We ran r2SCAN+rVV10 on K<sub>2</sub>BaZn<sub>2</sub>Se<sub>4</sub> in #12 and found that its principal component of the electric field gradient at the potassium site is 1.12 ×10²¹ V/m², its EFG asymmetry parameter η at the K site is 0.22, its magnitude of e²qQ/h at the K site is 1.63 MHz, its K NQR frequency ν<sub>NQR</sub> (highest line) is 0.821 MHz, its principal component of the electric field gradient at the barium site is 11.1 ×10²¹ V/m² and its EFG asymmetry parameter η at the Ba site is 0.87.
When Rb<sub>2</sub>FePu<sub>3</sub>O<sub>12</sub> in #12 is calculated with r2SCAN+U, the electron occupation of the 5f subshell per plutonium atom is 4.8, the occupied Pu 5f band center relative to the valence band maximum is -2.04 eV, the electron occupation of the 2p subshell per oxygen atom is 4.5 and the occupied O 2p band center relative to the valence band maximum is -2.66 eV.